Benchmark for UPt3 (P63/mmc)

### C33
| source | value | notes |
|---|---|---|
| r2SCAN meta-GGA | 245 GPa | calculated |
| expt. | 289.1 GPa | hexagonal, single crystal, 300 K, pulse echo |

### C11
| source | value | notes |
|---|---|---|
| r2SCAN meta-GGA | 280 GPa | calculated |
| expt. | 309.3 GPa | hexagonal, single crystal, 300 K, pulse echo |

### C13
| source | value | notes |
|---|---|---|
| r2SCAN meta-GGA | 179 GPa | calculated |
| expt. | 169.5 GPa | hexagonal, single crystal, 300 K, resonant ultrasound spectroscopy |